fluorinated m-HfO$_2$($\bar{1}$11) at a coverage of 18.3 F atoms nm⁻², surface Hf atom (bonded to 3 O and 4 F, and to O of the adsorbate; 2.1 Å below the adsorbate-free surface's top heavy atom) beside intact adsorbed MoO2Cl2, at a coverage of 0.76/nm² by HSE06 ΔSCF on r2SCAN+rVV10 geometries (remark: its lab check passed, but had no case like this; the surface is metastable, as it has a lower form; a bond of the surface opens; less sure for a transition metal in a compound) → Hf 4f7/2 BE shift from the substrate signal 0.95 eV